| compound | symmetry | method | result |
|---|---|---|---|
| orthorhombic Ti6Fe5Ir | #65 | r2SCAN meta-GGA | N(E_F) with SOC 0.49 per eV per atom; binding energy per atom relative to free atoms (SOC included) 5.15 eV/atom |
| Ca2Au | Pnma | r2SCAN meta-GGA | ΔH_f -0.64 eV/atom |
| monoclinic RbCoVCl6 | #5 | r²SCAN+U+rVV10 | hole band mass in a direction inclined at 21° to [100] 6.2 mₑ; effective hole mass parallel to b 9.3 mₑ; m_h* at 19° from [101] 14 mₑ |
| trigonal YGaTeO6 | #163 | r²SCAN + spin-orbit coupling | spin splitting of the valence band 0.00 meV; α (VB spin splitting) 0.00 eV Å; CB spin splitting 0.00 meV; conduction band spin splitting parameter α_c 0.00 eV Å |
| Tl8HgO4 | C2/m | r²SCAN+rVV10 | DOS at the Fermi level 0.007 per eV per atom |
| monoclinic AuTeI | #14 | r²SCAN+rVV10 | occupation n_5d per Au atom 9.5; Au 5d-band center vs. VBM (occupied states) -4.17 eV; occupation n_5s per Te atom 1.9; Te 5s-band center vs. VBM (occupied states) -11.15 eV; occupation n_5p per Te atom 4.1; Te 5p-band center vs. VBM (occupied states) -2.86 eV |
| CsTl2Br2Cl | I4/mmm | r²SCAN+rVV10 | cell volume per atom 37.7 Å³/atom |
| tetragonal Fe3S | #82 | r2SCAN meta-GGA | occupation n_3d per Fe atom 6.8; occupied Fe 3d band center relative to the Fermi level -3.03 eV; occupation n_3p per S atom 4.8; occupied S 3p band center relative to the Fermi level -6.80 eV |